Simulation summary

cubanite (CuFe2S3) in Pnma
functional: r2SCAN meta-GGA
mean phonon frequency (Cu): 124 cm-1
mean phonon frequency (Fe): 194 cm-1
mean phonon frequency (S): 267 cm-1

hexagonal VMo3Se8 (vanadium molybdenum selenide) in P-6m2
functional: r²SCAN+rVV10
mean phonon frequency (V): 257 cm-1
mean phonon frequency (Mo): 231 cm-1
mean phonon frequency (Se): 183 cm-1

orthorhombic LaMg2NbN4 (lanthanum magnesium niobium nitride) in Pmn21
functional: r2SCAN meta-GGA
mean phonon frequency (La): 126 cm-1
mean phonon frequency (Mg): 308 cm-1
mean phonon frequency (Nb): 265 cm-1
mean phonon frequency (N): 485 cm-1

rhombohedral Mo2O3 (molybdenum oxide) in R-3c
functional: r²SCAN+U
mean phonon frequency (Mo): 217 cm-1
mean phonon frequency (O): 456 cm-1

ZnMnO(PO4) in C2/c
functional: r²SCAN+U
mean phonon frequency (Zn): 158 cm-1
mean phonon frequency (Mn): 280 cm-1
mean phonon frequency (P): 629 cm-1
mean phonon frequency (O): 496 cm-1

BiInO3 in R3c
functional: r2SCAN meta-GGA
mean phonon frequency (Bi): 101 cm-1
mean phonon frequency (In): 173 cm-1
mean phonon frequency (O): 374 cm-1

monoclinic Ca2MoF8 (calcium molybdenum fluoride) in C2/m
functional: r²SCAN+U
mean phonon frequency (Ca): 234 cm-1
mean phonon frequency (Mo): 244 cm-1
mean phonon frequency (F): 305 cm-1

CdZnSeS in R3m
functional: r2SCAN meta-GGA
mean phonon frequency (Cd): 107 cm-1
mean phonon frequency (Zn): 129 cm-1
mean phonon frequency (Se): 161 cm-1
mean phonon frequency (S): 238 cm-1

monoclinic Nb3O7F in Cm
functional: r2SCAN meta-GGA
mean phonon frequency (Nb): 256 cm-1
mean phonon frequency (O): 446 cm-1
mean phonon frequency (F): 289 cm-1

hexagonal MgO (magnesium oxide) in P63mc
functional: r2SCAN meta-GGA
mean phonon frequency (Mg): 363 cm-1
mean phonon frequency (O): 452 cm-1

trigonal SrPdTeO6 in P312
functional: r2SCAN meta-GGA
mean phonon frequency (Sr): 129 cm-1
mean phonon frequency (Pd): 270 cm-1
mean phonon frequency (Te): 250 cm-1
mean phonon frequency (O): 465 cm-1

Au2O3 in Fdd2
functional: r2SCAN meta-GGA
mean phonon frequency (Au): 156 cm-1
mean phonon frequency (O): 484 cm-1

monoclinic Pt2IrO6 (platinum iridium oxide) in C2/m
functional: r²SCAN+rVV10
mean phonon frequency (Pt): 205 cm-1
mean phonon frequency (Ir): 195 cm-1
mean phonon frequency (O): 523 cm-1

cubic HfNiGe (hafnium nickel germanide) in F-43m
functional: r2SCAN meta-GGA
mean phonon frequency (Hf): 135 cm-1
mean phonon frequency (Ni): 224 cm-1
mean phonon frequency (Ge): 192 cm-1

trigonal intermetallic BaMg2Bi2 in P-3m1
functional: r²SCAN+rVV10
mean phonon frequency (Ba): 80 cm-1
mean phonon frequency (Mg): 197 cm-1
mean phonon frequency (Bi): 74 cm-1

tetragonal YNi4As2 (yttrium nickel arsenide) in P42/mnm
functional: r2SCAN meta-GGA
mean phonon frequency (Y): 157 cm-1
mean phonon frequency (Ni): 172 cm-1
mean phonon frequency (As): 193 cm-1

monoclinic SnGeS3 in P21/c
functional: r²SCAN+rVV10
mean phonon frequency (Sn): 81 cm-1
mean phonon frequency (Ge): 207 cm-1
mean phonon frequency (S): 235 cm-1

monoclinic TlBa2(OH)7 in C2/c
functional: r2SCAN meta-GGA
mean phonon frequency (Tl): 101 cm-1
mean phonon frequency (Ba): 94 cm-1
mean phonon frequency (O): 325 cm-1
mean phonon frequency (H): 1625 cm-1

rhombohedral CuNO3 in R-3c
functional: r2SCAN meta-GGA
mean phonon frequency (Cu): 114 cm-1
mean phonon frequency (N): 846 cm-1
mean phonon frequency (O): 464 cm-1

α-NdB3O6
functional: r2SCAN meta-GGA
mean phonon frequency (Nd): 142 cm-1
mean phonon frequency (B): 882 cm-1
mean phonon frequency (O): 540 cm-1

tetragonal ordered Ge0.5Si0.5S2 in I-4
functional: r2SCAN meta-GGA
mean phonon frequency (Ge): 206 cm-1
mean phonon frequency (Si): 390 cm-1
mean phonon frequency (S): 257 cm-1

tetragonal CsCuC2 (cesium copper carbide) in P42/mmc
functional: r2SCAN meta-GGA
mean phonon frequency (Cs): 50 cm-1
mean phonon frequency (Cu): 164 cm-1
mean phonon frequency (C): 624 cm-1

rhombohedral SrCaTeSe in R3m
functional: r²SCAN+rVV10
mean phonon frequency (Sr): 115 cm-1
mean phonon frequency (Ca): 162 cm-1
mean phonon frequency (Te): 97 cm-1
mean phonon frequency (Se): 119 cm-1

monoclinic VO2 (vanadium oxide) in C2/c
functional: r²SCAN+U
mean phonon frequency (V): 343 cm-1
mean phonon frequency (O): 446 cm-1